According to r2SCAN meta-GGA, Fe_{Pd} in BaPdAg2In4 in No. 166 (1-in-4 replacement) (remark: doubtful) has a net spin moment of the cell of 2.536 μB.
According to HSE06 hybrid DFT, a (0001) slab of V2Ru (~13 Å slab cut parallel to {111} of the cubic parent structure, with Nb occupying the outermost V sites) has a computed band gap of 0.00 eV.
According to DFT (PBEsol), Zr_{Nb} (next to 12 Co and 4 Nb) in TiNb3Co8 in No. 156 (1-in-9 replacement) has a density of states within about 0.4 eV of the Fermi level of 1.428 states/eV per atom, a spin polarisation near the Fermi level of -7.54 %, a net spin moment of the cell of 10.24 μB and a largest spin moment on one atom of 0.664 μB.
At the r2SCAN meta-GGA level, Sb_{Mo} in MoP in No. 156 (1-in-18 replacement) shows a lattice constant a of 3.273 Å, a lattice constant c of 3.194 Å, a mean distance from the doped site to its 6 nearest neighbours of 2.618 Å and a change in volume per atom of 2.744 %.
At the r2SCAN meta-GGA level, a neutral Mg-on-Pd antisite in Mg2Sc2Pd in I4/mmm (25-atom cell, from the pure elements) shows a formation energy of 1.83 eV.
According to r2SCAN meta-GGA, SnPtS3Se in C2/m has a lattice constant a of 12.51 Å, a lattice constant b of 7.276 Å and a lattice constant c of 7.360 Å.
At the SevenNet-l3i5 (machine-learned potential) level, neutral v_{Cu} (site 2 of 5) in NiCu7 in No. 10 (32-atom supercell, Ni-rich conditions) shows a formation energy of 0.94 eV.
According to MACE-MPA-0 (machine-learned potential), a (001)-oriented surface of CrAl12 in No. 204 (7.5 Å thin film) has a surface energy of 1.14 J/m².